1. Hf-substituted α-Ga₂O₃ (R-3c) ([Hf] = 1.3×10²¹ cm⁻³, 3.12% of Ga sites), regularly spaced neutral dopants, constrained to the pristine r2SCAN cell, no SO coupling: TASK on r2SCAN geometries (remark: the same calculation in HSE06 missed its lab check) Drude effective mass of the dopant-free host with as many conduction electrons, modelled with rigid bands 0.447 m₀, bare plasma energy for the same number of electrons in the rigid bands of the undoped host 2.00 eV
2. amorphous Ga-Zn-O with Ga:Zn = 1:1, O atom (bonded to 2 Ga and 1 Zn at 1.87 to 1.97 Å), quenched structure 3, no defects: LAK on r2SCAN geometries (remark: such values missed their lab check; a learned potential made the glass) ¹⁷O quadrupole coupling C_Q (eQV_zz/h) 3.69 MHz
3. HfZrO4 [Pc], C on O's site next to N on O's site, polar orthorhombic phase, Hf and Zr in alternate (001) planes, charge 0, spin 1/2, on the O site with 2 Hf and 2 Zr at a mean 2.19 Å and the O site with 2 Hf and 2 Zr at a mean 2.19 Å, about C1 symmetry, nucleus: Hf with 6 O at 2.02 to 2.22 Å and 1 N at 2.41 Å, 3.63 Å from the atom with the most spin: HSE (remark: the isotropic part lacks core polarization) smallest-magnitude principal value of the ¹⁷⁷Hf hyperfine tensor 31.6 MHz, intermediate-magnitude principal value of the ¹⁷⁷Hf hyperfine tensor 32.8 MHz, ¹⁷⁷Hf principal hyperfine coupling constant (largest in magnitude) 38.3 MHz
4. aqueous cleavage of the Si-Si bond of SiF-Si at a corner of a ten-atom cage cut from silicon and capped with H, as on a (111) face (a cluster model of silicon) by F⁻ with NH4⁺, extra explicit H2O: 3, etchant: 1 mol/L, preassociated, mechanism: associative: ωB97M-V/SMD//B3LYP-D4 (remark: this method missed its lab check; B3LYP-D4 and ωB97M-V disagree, so the saddle may be misplaced) gas-phase ΔEel part of the activation Gibbs energy at 25 °C 65.5 kJ/mol, solvation contribution to the Gibbs free energy of activation (implicit solvent, 25 °C) -49.0 kJ/mol, zero-point component ΔE_ZPE of the Gibbs activation energy at 25 °C 2.9 kJ/mol, ΔH‡_thermal (25 °C, excl. ZPE) 2.4 kJ/mol, entropic contribution (−TΔS‡) to the Gibbs free energy of activation at 25 °C 52.2 kJ/mol
5. Si vacancy with added 4 H near the interface of pseudomorphic Si0.5Ge0.5 on Si(001), distance from interface 1 into the Si: 3.4 Å: HSE (remark: one site in one model; not checked against measurements) binding energy (positive if bound) relative to 4 separate atoms of interstitial H 6.8 Å into the Si (Fermi level at the VBM of Si0.5Ge0.5) 8.56 eV, binding energy (positive if bound) relative to 4 separate atoms of interstitial H 6.8 Å into the Si (Fermi level at mid-gap of Si0.5Ge0.5) 9.06 eV, binding energy (positive if bound) relative to 4 separate atoms of interstitial H 6.8 Å into the Si (Fermi level at the CBM of Si0.5Ge0.5) 6.85 eV
6. trigonal Nb₂N [P3̄1m, No. 162], point defect Mnᵢ: RPBE on r2SCAN geometries (remark: not checked against measurements; it pushes an atom of N off its site) heat of solution of Mn from bulk manganese 4.45 eV
7. non-crystalline HfO₂ carrying 6.7 OH per nm² of surface, C atom (in C2H5Zn; bonded to 3 H and C) of the adsorbed product of the step O-H* + ZnEt2 → O-ZnEt* + C2H6, areal coverage of 0.84 per square nanometer: PBEsol ΔSCF on r2SCAN+rVV10 geometries (remark: its lab check passed, but had no case like this; one small patch, and a learned potential made the glass; the product may have lower forms) BE(C 1s) relative to E_vac of the surface prior to adsorption (single-line experimental calibration) 288.99 eV
8. corundum (Al₂O₃), Hf_{Al}–Va_{O} complex, most stable configuration of each charge state: r²SCAN (remark: not checked against measurements) relaxation volume at charge +1, Fermi level at the top of the valence band 6.4 Å³, defect relaxation volume in charge state +1 at EF = E_CBM 14.4 Å³, dE_f/dε_∥ ((001) biaxial strain, tension positive, charge state +1, EF = E_VBM) -124 meV/%, dE_f/dε for uniaxial stress ∥ [100] (ε > 0 in tension, q = +1, EF = E_VBM, min. over orientations) -46 meV/%, maximum strain derivative of the defect formation energy over orientations, uniaxial tension along [100], charge state +1, Fermi level at the VBM -40 meV/%
9. reaction Ti(N(CH3)2)Cl* → Ti(N(CH3)2)* + Cl* on Si/Ti-terminated Ti5Si3(0001): harmonic transition-state theory on rev-vdW-DF2 (remark: this method missed its lab check on barriers; the program warned about an electronic state) log10 of the forward rate constant in s⁻¹ at 200 °C 8.3, log10 of the forward rate constant in s⁻¹ at 300 °C 9.0, log10 of the forward rate constant in s⁻¹ at 400 °C 9.5, base-10 logarithm of the per-site reverse rate constant in s⁻¹ at 300 °C and unit coverages 6.0
10. amorphous oxide with a metal composition of In:Ga:Zn = 3:2:1, O atom (bonded to 2 In and 1 Ga at 1.82 to 2.33 Å), quenched structure 5, no defects: r2SCAN with semicore states (remark: such values missed their lab check; a learned potential made the glass) ¹⁷O quadrupole coupling C_Q (eQV_zz/h) 5.41 MHz
11. lateral H diffusion within the coincidence-lattice interface of Al(111) on Ti-terminated TiN(111), 13:12 supercell match, relative rotation 16.1°, with the strain (-1.7% and -1.7%) applied to TiN: r²SCAN (remark: this method missed its lab check; an idealized interface) Ea along [1̄01], with any defect formation energy included 0.47 eV, Ea along [12̄1], with any defect formation energy included 0.47 eV, activation energy in the easiest direction minus the bulk value 0.25 eV, ΔQ + E_seg for the direction of lowest activation energy, with ΔQ = Qgb − Q_bulk -0.48 eV
12. MoCp(CO)2(NO) adsorbed on Mo(321) precovered with 10.8 H per nm², in-plane cell area 1.67 nm²: rev-vdW-DF2 (remark: an adsorbed state may be short-lived) C–O bond length in the adsorbate 1.40 Å, Mo–N bond length in the adsorbate 2.09 Å, N–O bond length in the adsorbate 1.44 Å
13. P-3m1 hexagonal La₂O₃ (101̄1) film, free-standing, 6 cation layers, Miller indices referred to a 3.9 × 3.9 × 6.1 Å cell, 2×1 surface cell, 3 H₂O adsorbed per 55 Å² cell on each surface: one-shot HSE06 on r2SCAN+rVV10 orbitals and geometries (remark: not checked against measurements) ΔE relative to bulk P-3m1 hexagonal phase and free H₂O (0 K) -117.1 meV per cation
14. diamond cubic Si [Fd3̄m, No. 227], point defect Rh_{Si}, charge-neutral, 1 unpaired spin: PBEsol (partly with r2SCAN force constants) + T-matrix and Boltzmann transport (remark: the same calculation in r2SCAN missed its lab check; leaves out scattering by the defect's spin or reorientation; rough, as its electronic state depends on the k-points) phononic thermal conductivity at 300 K with 1 × 10¹⁷ defects per cubic centimeter 129 W/mK, κph (T = 300 K, n_def = 1 × 10¹⁸ cm⁻³) 119 W/mK, lattice thermal conductivity at 300 K for a defect concentration of 1 × 10¹⁹ cm⁻³ 88.9 W/mK, kph (300 K, defect conc. 1e20 cm⁻³) 44.1 W/mK
15. bixbyite In₂O₃, point defect Se_{O}, net magnetization 1 μB (q = +1), 0 μB (q = 0): r2SCAN + one-dimensional multiphonon theory with HSE06 coupling (remark: one charge is never the lowest (negative U); other routes probably dominate; such values missed their lab check badly, and real capture can be far faster) direct non-radiative multiphonon capture cross-section for electrons at 300 K, defect initially in charge state +1 2.5e-15 cm²
16. wurtzite GaN [P6₃mc, No. 186], point defect Co_{Ga}, charge state +2, free-carrier scattering neglected, directionally averaged: r2SCAN + T-matrix and Boltzmann transport (remark: this method missed its lab check on dopants that give free carriers; the defect's scattering is probably a little low; the change in the bonds probably reaches beyond the atoms calculated) defect concentration nd that lowers κL by 10% at 300 K 1.4e+19 cm^-3, defect concentration nd that lowers κL by 50% at 300 K 3.5e+20 cm^-3
17. gas-phase protolysis YCp3 + N2H4 → Y(NH2NH)Cp2 + CpH: ωB97X-D3(BJ) length of the reacting Y–C bond in the first reactant 2.64 Å, Y-C Mayer BO (reacting bond, reactant 1) 1.49, q(Y) (Hirshfeld, reactant 1) 0.56 e, H–N bond length (reacting bond, second reactant) 1.02 Å, MBO of the reacting H–N bond in reactant 2 0.99
18. H-covered GaP(001)-2×2, reaction Ga(C2H5)3(g) + H* → Ga(C2H5)2* + C2H6(g) (exchange with a surface group; the molecule's C atom bonds to the surface group's H atom, and the rest of the molecule stays on the surface) at a surface P atom, one H on each dimer, 1.18 nm² cell: RPBE//r2SCAN+rVV10 (remark: not checked against measurements) activation energy from the adsorbed state 0.67 eV, transition-state energy relative to the separated reactants 0.95 eV, energy barrier of the reverse surface reaction, from adsorbed products 1.24 eV
19. trigonal Ta₂N [P3̄1m, No. 162], point defect Cᵢ, another low site, C next to 6 Ta, host N displaced off the lattice sites, 2.14 Å from the nearest ideal Ta site: r²SCAN (remark: rough, from a coarse k-mesh) relaxation volume 3.8 Å³
20. low-cristobalite SiO₂(101) with 4.9 OCH₃ per square nanometre, etch step (*O)3Si(OCH3) + HF(g) + H2O(g) → (*O)2SiF(OCH3) + *OH + H2O(g) (HF breaking the Si-O back bond, with H2O as the proton's relay), simulation cell of 1.63 nm²: r2SCAN+rVV10 (remark: charges from the smooth valence density) Bader charge QB (reacting Si, TS) 3.25 e, Bader charge QB (reacting F, TS) -0.83 e
21. single Re atom on free-standing monolayer 1H-MoTe₂ with one Te of the top layer substituted by O, adsorption from the upper side, 63 sheet atoms per supercell: r2SCAN+rVV10 energy of the highest occupied state referenced to the atom-side vacuum level -4.48 eV, LUMO level, with the atom-side vacuum level as zero -4.23 eV
22. SiMe3(NMe2) adsorbed on β-Si3N4(0001) with 6.0 Cl and 6.0 NH per nm², non-dissociative adsorption, θ = 0.67 nm⁻²: rev-vdW-DF2//r2SCAN+rVV10 (remark: not checked against measurements) binding energy to the surface (negative if bound) -0.39 eV
23. W [Pm-3n], interstitial P, most stable site, P next to 5 W, P taken from P2 gas: RPBE on rescaled r2SCAN geometries (remark: not checked against measurements) energy of solution ΔE_sol (ZPE not included) 3.03 eV, solution energy including r2SCAN zero-point energy 3.10 eV
24. BCl₃ adsorbed on GaAs(100)-(2×2), ending in As dimers with one H each, non-dissociative adsorption, θ = 0.78 nm⁻²: r2SCAN+rVV10 shortest interfacial B-As bond, adsorbate B to substrate As 2.13 Å, largest change in B-Cl bond length on adsorption 0.129 Å